Compound	System	Method	Remark	log10 of the backward rate constant (s⁻¹) at 250 °C
clean Cu(111)	reaction HfCp(NMe2)3 → C11H22HfN3* + H* (by C-H scission; HfCp(NMe2)3 = (cyclopentadienyl)tris(dimethylamido)hafnium) at a full inhibitor layer of CF3COOH (bound by CF3COOH → C2O2F3* + ½ H2; 6.1 per nm²), less one molecule per cell,, 10 Pa gas pressure, 1.48 nm² cell	transition-state theory on r2SCAN+rVV10	not checked against measurements; a product has no bond to the surface, and might desorb; an unconfirmed saddle; the inhibitors move aside, over an unknown barrier; with estimated vibrations	-1.5